{"formula": "Si", "sg": "Fd-3m", "case": "Hf on Si's site at the perfect screw dislocation, Burgers vector 1/2⟨110⟩, line along ⟨110⟩, core structure: glide set, reconstructed with a double period, one defect per 15.4 Å of line", "xc": "r²SCAN", "distance from Hf to its nearest atom (at the core, charge 0) [Å]": 2.54, "Löwdin charge of Hf (at the core, charge 0) [e]": 0.52, "distance of its best site from the core's centre (charge 0) [Å]": 1.0, "excess Voronoi volume of its best site in the clean core (charge 0) [%]": 4.5}